rock-salt ThN, bromine substitutional on nitrogen (Br(N)), 1 of 16 replaced | PBEsol+SOC (remark: doubtful: it includes the strain energy of another functional's geometry) | substitutional energy 2.9 eV
Be4NiSi (F-43m), As substituting for Si, 1 in 8 | WC (remark: doubtful: it includes the strain energy of another functional's geometry) | substitutional energy 1.3 eV
Sr2NCl (R-3m), O substituting for N, under +1% of biaxial strain in the (0001) plane, 1 in 7 | SevenNet-0 (machine-learned potential) | substitutional energy -3.8 eV
Pb2TiSnO6 (P4mm), bismuth substitutional on tin (Bi(Sn)), 1 of 4 replaced | PET-OMat-S (machine-learned potential) | substitutional energy 2.0 eV
Cd3SeS2 (Imm2), arsenic substitutional on sulfur (As(S)), 1 of 10 replaced | r2SCAN meta-GGA (remark: doubtful) | substitutional energy 2.5 eV
LuNbSe4 (P-6m2), Mo substituting for Nb, under -1% of biaxial strain in the (0001) plane, 1 in 4 | MACE-MPA-0 (machine-learned potential) (remark: doubtful: it includes the strain energy of another functional's geometry) | substitutional energy 0.6 eV
In2AlSb3 (I-4m2), cadmium substitutional on aluminum (Cd(Al)), 1 of 5 replaced | AM05 (remark: doubtful: it includes the strain energy of another functional's geometry) | substitutional energy 0.3 eV
zinc-blende GaN (F-43m), arsenic substitutional on nitrogen (As(N)), 1 of 27 replaced | GGA-PBE | substitutional energy 3.1 eV
thenardite (Na2SO4), platinum substitutional on sodium (Pt(Na)), 1 of 8 replaced | GGA-PBEsol | substitutional energy 6.4 eV
ordered In0.5Ga0.5N (P3m1), phosphorus substitutional on nitrogen (P(N)) (site 2 of 6), 1 of 18 replaced | MACE-MPA-0+D3(BJ) (machine-learned potential) | substitutional energy 1.6 eV
NaLaTi2O6 (I-42m), lithium substitutional on sodium (Li(Na)), 1 of 4 replaced | PET-OMat-S (machine-learned potential) | substitutional energy 0.1 eV
ZrGe3Si2N8 (Imm2), Bi substituting for Ge (6-fold site), 1 in 6 | DFT-LDA (remark: doubtful: it includes the strain energy of another functional's geometry) | substitutional energy 5.0 eV
chalcopyrite ZnGeAs2 (I-42d), P substituting for As, 1 in 16 | GGA-PBE (remark: doubtful) | substitutional energy -0.1 eV
SrCd (Pm-3m), Ca substituting for Sr, 1 in 16 | GGA-PBEsol | substitutional energy 0.0 eV
PdTa2S3Se3, bismuth substitutional on selenium (Bi(Se)) (site 1 of 3) in a sheet, 1 of 9 replaced | PET-MAD-S 1.6 (machine-learned potential) | substitutional energy 1.4 eV
YB6 (Pm-3m), hafnium substitutional on yttrium (Hf(Y)), 1 of 8 replaced | r2SCAN meta-GGA | substitutional energy 3.9 eV
Pt3Al (P4/mbm), nickel substitutional on platinum (Ni(Pt)) (site 1 of 3), 1 of 24 replaced | GGA-PBEsol | substitutional energy 0.2 eV
Si2N2O (Cmc2_1), antimony substitutional on silicon (Sb(Si)), 1 of 12 replaced | MACE-MPA-0+D3(BJ) (machine-learned potential) | substitutional energy 5.7 eV
MgScAlO4 (R3m), germanium substitutional on aluminum (Ge(Al)), at a (0001) biaxial strain of +0.5% (ordered structure's axes), site fraction 1/4 | GGA-PBE | substitutional energy 5.4 eV
TiNbC2 (R-3m), nitrogen substitutional on carbon (N(C)), 1 of 14 replaced | MACE-MPA-0 (machine-learned potential) | substitutional energy -1.5 eV
TiS2, vanadium substitutional on titanium in a sheet, 1 of 12 replaced | DFT-LDA | substitutional energy 1.6 eV
cooperite (PtS), chlorine substitutional on sulfur (Cl(S)), -0.75% (001) epitaxial strain, dopant fraction 1/16 | GGA-PBE (remark: doubtful: it includes the strain energy of another functional's geometry) | substitutional energy 1.6 eV
MgCdSSe (R3m), bromine substitutional on sulfur (Br(S)), 1 of 7 replaced | r2SCAN meta-GGA (remark: doubtful: it includes the strain energy of another functional's geometry) | substitutional energy 1.2 eV
Mg2AsI (P3m1), lithium substitutional on magnesium (Li(Mg)) (3-fold site), at a (0001) biaxial strain of -0.75% (ordered structure's axes), site fraction 1/18 | GGA-PBEsol | substitutional energy 0.9 eV
SnGeSe2 (Pmn21), Br substituting for Se (next to 3 Ge), 1 in 16 | PBE+rVV10L (remark: doubtful: it includes the strain energy of another functional's geometry) | substitutional energy 0.2 eV
ZrFePdSi2 (I-4m2), molybdenum substitutional on zirconium (Mo(Zr)), 1 of 5 replaced | PET-OMAD-S (machine-learned potential) | substitutional energy 2.9 eV
ordered WS1.5Se0.5 (P3m1), iron substitutional on tungsten (Fe(W)) (next to 6 S), +1% (0001) epitaxial strain, dopant fraction 1/8 | MACE-MPA-0+D3(BJ) (machine-learned potential) | substitutional energy 2.1 eV
VWN2 (Imm2), Nb substituting for V, 1 in 8 | BLYP (remark: doubtful: it includes the strain energy of another functional's geometry) | substitutional energy 0.6 eV
Mg3S2Te (P3m1), zinc substitutional on magnesium (Zn(Mg)) (next to 1 S and 3 Te), 1 of 12 replaced | r2SCAN+rVV10 (remark: doubtful: it includes the strain energy of another functional's geometry) | substitutional energy 0.9 eV
FeGa (Pm-3m), silicon substitutional on gallium (Si(Ga)), 1 of 16 replaced | GGA-PBEsol | substitutional energy -1.1 eV
Ba2SnTiO6 (P4mm), Cl substituting for O (next to 2 Sn), 1 in 24 | GGA-PBE | substitutional energy 4.0 eV
C15 CaAl2 (Fd-3m), cadmium substitutional on aluminum (Cd(Al)), 1 of 32 replaced | DFT-LDA (remark: doubtful) | substitutional energy 0.2 eV